DFT results

## amorphous InGaZnO4 quenched at 270 K/ps, Ga atom (bonded to 4 O; 3.38 Å from the defect) at an O vacancy holding one H (charge +1; as H on metal; the missing O was bonded to 2 In and 1 Ga; nearest metals Ga at 1.9 Å, In at 2.3 Å, In at 2.6 Å, Zn at 2.8 Å and In at 3.1 Å)
LAK on r2SCAN geometries results
remark: such values missed their lab check; a learned potential made the glass
C_Q (e²qQ/h) of ⁷¹Ga: 15.1 MHz